With hybrid DFT (HSE06), we obtain for WIr (#123) a mean density of states in a window of roughly ±0.2 eV centred on E_F of 0.324 states/eV per atom and an average Fermi velocity of 9.936 10⁵ m/s.

Calculations on a (100)-oriented surface of PrTiGe (#129) (4.0 Å thick film) with PBEsol+U yield a magnetic moment per atom of 1.08 μB per atom.

With r2SCAN+rVV10, we obtain for a two-dimensional (2D) nanosheet of Hf₃TiS₄Se₄ (#6) (2L) a CBM depth below vacuum of 5.43 eV.

With DFT (PBEsol), we obtain for U₂MoWB₈ (#38) a formation energy per atom of -0.53 eV atom⁻¹.

With DFT (PBEsol), we obtain for Ta substituting for Ca in SrCaRh2Ge2 (P4mm) (1 in 4) a substitution energy of 1.99 eV.

Calculations on the Pb_Ta defect (7-fold site) in Ta₃B₄ (#71) (1 out of 15) with WC (remark: doubtful: it includes the strain energy of another functional's geometry) yield a substitution energy of 7.33 eV.

Calculations on a (11-20)-oriented surface of Mn₂AuC (#166) (8.6 Å thick film) with BEEF-vdW yield a mean density of states in a window of roughly ±0.2 eV centred on E_F of 0.609 states/eV per atom, a spin polarization near E_F of -27.62 % and a largest atomic spin magnetic moment of 2.942 Bohr magnetons.

Calculations on a neutral Zn vacancy (site 1 of 2) in a sheet of Zn2In2S5 (36-atom cell) with DFT (r2SCAN) (remark: doubtful) yield a M_tot per cell of 0.222 Bohr magnetons and a largest atomic spin magnetic moment of 0.490 Bohr magnetons.

Calculations on a (0001)-oriented surface of SiGe (#187) (H-capped slab of thickness 6.4 Å) with HSE06@PBE yield a valence band maximum below the vacuum level of 4.89 eV.

With MACE-MPA-0 (machine-learned potential), we obtain for In2VO5 (Cmcm) a lowest optical phonon frequency at Γ (imaginary shown as negative) of -94.68 1/cm.

Calculations on the Rh_Zr defect (8-fold site) in Zr₃GeO₈ (#121) (1 out of 6) with DFT (PBEsol) yield a M_tot per cell of 1 Bohr magnetons and a largest atomic spin magnetic moment of 0.491 Bohr magnetons.

With DD-RSH-CAM, we obtain for Rb₂KAt₃ (#164) a calculated widest band gap in the vicinity of the Fermi level of 5.411 eV and a calculated HOMO-LUMO gap of 5.411 eV.